H2O(ad) on a Rh(111) slab preloaded with 1.9 C5H4Et groups per nm², 1.57 nm² of surface per periodic cell by r2SCAN+rVV10//rev-vdW-DF2 (remark: the same calculation in rev-vdW-DF2 missed its lab check on clean surfaces; the slab's lower magnetic state isn't used; the clean surface's cell may differ in width; it binds differently on the clean surface) -> change in adsorption energy relative to the clean surface (positive = weaker binding) 0.14 eV
CH3CH2OH adsorbed on Ru(0001) precovered with 1.3 dmpd per nm², 1.59 nm² cell, dmpd: 2,4-dimethylpentadienyl by rev-vdW-DF2 (remark: this method missed its lab check on clean surfaces; the clean surface's cell may differ in width) -> change in adsorption energy relative to the clean surface (positive = weaker binding) 0.14 eV